hydroxylated (101) surface of α-cristobalite SiO2, 4.9 OH nm⁻², all single silanols, reaction O-SiH3* + N2H4 → O-SiH2(NHNH2)* + H2 (co-reactant's ligand exchange; following O-H* + SiH3(NiPr2) → O-SiH3* + HNiPr2; the grafted Si is bonded to one O of the surface), surface supercell of 1.63 nm² | r2SCAN+rVV10 | lower bound on ν_imag at the transition state 733 cm-1
amorphous WO3 with 4.1 × 10¹⁴ OH/cm² (model of W native oxide), reaction O-H* + Ru(PhEt)(Et-chd) → O-Ru(PhEt)(Et-chd·H)* (Ru(PhEt)(Et-chd) = (1-ethyl-1,4-cyclohexadiene)(ethylbenzene)ruthenium), supercell area of 1.46 nm² | r2SCAN+rVV10 (remark: one patch of a glass that a learned potential made) | TS imaginary frequency (lower bound) 981 cm-1
H-terminated Si0.5Ge0.5(100)-(2×1) with one H per dimer atom, etch step (*Ge)2(*GeH)SiH + H2O(g) → (*Ge)(*GeH)SiH(OH) + *GeH (H2O breaking the Si-Ge back bond), Si site, starting coordination 1 H (1.49 Å) + 3 Ge (2.38, 2.39, 2.45 Å), rupture of the 2.39 Å bond, lateral cell area 1.22 nm² | r2SCAN+rVV10 (remark: one random arrangement of the alloy; so low a frequency is only rough) | lower bound on the magnitude of the TS imaginary frequency 183 cm-1
bare Cu(111), reaction C3H7Cl2Si* + H2O → C3H8Cl2Si + OH* at a full inhibitor layer of trichloro(propyl)silane (bound by Si(nPr)Cl3 → SiC3H7Cl2* + Cl*; 2.0 per nm²), 1.48 nm² cell | r2SCAN+rVV10 | TS imaginary frequency (lower bound) 1053 cm-1 | ZPE contribution to the energy of the transition state measured from the separated reactants -0.09 eV
amorphous TiO2 with 4.1 OH per nm², reaction MoO2(acac)2 → MoO2(acac)* + acac* (MoO2(acac)2 = bis(acetylacetonato)dioxomolybdenum), 1.46 nm² cell | r2SCAN+rVV10 (remark: an unconfirmed saddle; one patch of a glass that a learned potential made) | TS imaginary frequency (lower bound) 965 cm-1
2×1-reconstructed Si(001) with all other surface sites terminated by Cl, reaction SiHCl3(g) → SiCl3* + H* (dissociative adsorption) at the two atoms of one dimer (bare Si and bare Si), simulation cell of area 2.36 nm² | r2SCAN+rVV10 (remark: so low a frequency is only rough) | lower bound on the magnitude of the TS imaginary frequency 119 cm-1
unpassivated clean GaP(110) surface, reaction Bi (adatom) + P (top layer) → Bi (top layer) + P (adatom) (an adatom's exchange into the top layer), surface supercell of 1.25 nm² | r2SCAN+rVV10 | lower bound on ν_imag at the transition state 102 cm-1
a-HfO2 (6.7 OH/nm²), reaction C2F3O2* + H* → CF3COOH at a full inhibitor layer of CF3COOH (bound by CF3COOH + OH* → C2O2F3* + H2O; 4.2 per nm²), supercell area of 1.19 nm² | r2SCAN+rVV10 (remark: one patch of a glass that a learned potential made) | TS imaginary frequency (lower bound) 103 cm-1 | ZPE correction to Ea -0.01 eV
hydrogen-terminated germanium (111) with one Ge-H bond per top-layer atom, etch step (*Ge)3GeH + H2O(g) + NH3(g) → (*Ge)3Ge(OH) + H2(g) + NH3(g) (H2O replacing H, with NH3 as the proton's relay), in-plane cell area of 1.25 nm² | r2SCAN+rVV10 | lower bound on the magnitude of the TS imaginary frequency 549 cm-1
AlN(10-10), with one F on each top Al and one H on each top N, etch step *Al + *NH + HCl(g) + H2O(g) → *Al-Cl + *NH-H + H2O(g) (HCl splitting its H-Cl bond over Al and NH, with H2O as the proton's relay), 0.93 nm² cell | r2SCAN+rVV10 (remark: so low a frequency is only rough) | lower bound on the magnitude of the TS imaginary frequency 84 cm-1
clean InP(110), reaction SiH4(g) → SiH3* + H* (dissociative adsorption; SiH3 goes to the P atom and H to the In atom) at two top atoms that surface each other across a trough (bare In and bare P), 1.47 nm² cell | r2SCAN+rVV10 (remark: so low a frequency is only rough) | lower bound on the magnitude of the TS imaginary frequency 141 cm-1
a-Si3N4 with an areal density of 4.3 per nm² for NH2 and 4.3 per nm² for NH, reaction C2H2N3* + H2 → triazole + H* at a full inhibitor layer of 1,2,4-triazole (bound by triazole + NH2* → C2H2N3* + NH3; 3.4 per nm²), supercell area of 1.16 nm² | r2SCAN+rVV10 (remark: one patch of a glass that a learned potential made; the slab has a lower form) | TS imaginary frequency (lower bound) 133 cm-1 | ZPE contribution to the energy of the transition state measured from the separated reactants -0.03 eV
clean Mo(110) surface, reaction C6H6N* + H2 → aniline + H* at a full inhibitor layer of aniline (bound by aniline → C6H6N* + ½ H2; 2.6 per nm²), supercell area of 1.54 nm² | r2SCAN+rVV10 | TS imaginary frequency (lower bound) 1101 cm-1 | ZPE contribution to the energy of the transition state measured from the separated reactants 0.09 eV